Calculated properties

Compound & Space group & System & Theory & Remark & Result \\
\hline
IrRh$_6$Zn & P4/mmm & - & PET-OMAD-S (machine-learned potential) & - & single-crystal elastic constant C44 168.4 GPa; Hill-averaged Poisson ratio 0.256; speed of sound (longitudinal, polycrystalline) 5.808 km s⁻¹; transverse sound velocity v$_t$ of the polycrystalline aggregate 3.327 km s⁻¹; elastic-constant Debye temperature T$_D$ 461.8 K \\
C7H5Cl2NO2 & P-1 & - & r2SCAN & doubtful & conduction-band effective mass 3.45 m_0 \\
V$_4$NiGaC$_2$ & P-6m2 & - & r2SCAN & - & ΔE$_f$ -0.50 eV per atom \\
Pt$_2$CoNiAl$_6$ & Pm & (001) biaxial strain, ε = +3% & PET-OMat-S (machine-learned potential) & - & strain energy 19.84 meV atom⁻¹; avg. in-plane stress (+ = tension) 6.800 GPa \\
W3FeCo4 & I4/mmm & - & MACE-MPA-0 (machine-learned potential) & - & V/N 12.5 Å³ per atom \\
MgZrZn & P4/nmm & - & r2SCAN & - & lattice parameter a 3.121 Å; c-axis length 12.01 Å; volumetric mass density 5.133 g/cm³; average distance from each atom to its closest neighbor 2.855 Å; minimum first-shell distance around Mg 2.809 Å; maximum first-shell bond length around magnesium 3.175 Å \\
silica (SiO$_2$) & P6$_3$22 & under uniaxial strain of -1.6% in the [11-20] direction & TASK & - & median optical transition energy E$_{med}$ 17.25 eV \\
Pt2PdMn3 & P3m1 & spins alternating (11-20) planes & PBEsol & - & electronic DOS in a window of about ±0.4 eV centered on the Fermi energy 0.932 states/eV per atom; largest local spin magnetic moment μ$_{spin}$ 3.498 Bohr magnetons; ΔE vs. FM start -277.1 meV per Mn atom \\
rhombohedral lanthanum gallate & - & strained +1.8% in shear between [0001] and [1-100] & HSE06 & - & conduction-band effective mass 0.47 m_0 \\
InTlF$_6$ & R-3 & - & LDA & doubtful: it relaxed to a cell whose proportions differ from the given one's by over 8% & V/N 13.7 Å³ per atom \\
ordered Hf$_{0.2}$Ti$_{0.8}$N & Immm & under uniaxial strain of -0.5% in the [010] direction & r2SCAN & - & electronic DOS in a window of about ±0.2 eV centered on the Fermi energy 0.402 states/eV per atom; strain energy 0.460 meV atom⁻¹; uniaxial stress (tension positive) -2.940 GPa \\
ordered MoCoSi$_{0.25}$Ge$_{0.75}$ & P-43m & - & PBEsol & - & electronic DOS in a window of about ±0.4 eV centered on the Fermi energy 1.190 states/eV per atom; electron spin polarization in an energy window around E$_F$ 24.04 %; largest local spin magnetic moment μ$_{spin}$ 0.681 Bohr magnetons \\